bare MgO(100), surface Mg atom (bonded to 5 O, and to O of the adsorbate; 0.1 Å above the adsorbate-free surface's top heavy atom; one of 2 alike) beside reacted hexafluoroacetylacetone (enol) (split into C5HF6O2 (on Mg) and H (on O)), coverage 0.71 per nm² by HSE06 ΔSCF on r2SCAN+rVV10 geometries (remark: its lab check passed, but had no case like this; its calibration, in a metal, may not carry over; other products may be lower) → Mg 2p3/2 binding energy (referenced to the vacuum level of the adsorbate-free surface, calibrated to one measured line) 54.07 eV